crystal; space group; system; theory; result
Ti3Mo3C4; P3m1; -; WC; density of states within about 0.2 eV of the Fermi level 0.731 states/eV per atom
PdPt4Ni3; I4/mmm; -; DFT (r2SCAN); "density of states within about 0.2 eV of the Fermi level 0.861 states/eV per atom; spin polarisation near the Fermi level -55.77 %; largest spin moment on one atom 0.994 μB"
Sc2Pd3ZnSi4; P-4m2; same cell size and shape as Y2Pd3ZnSi4; HISS; density of states within about 0.2 eV of the Fermi level 0.249 states/eV per atom
MoZrNbN2; R3m; same cell size and shape as HfZrNbN2; BEEF-vdW; density of states within about 0.2 eV of the Fermi level 0.475 states/eV per atom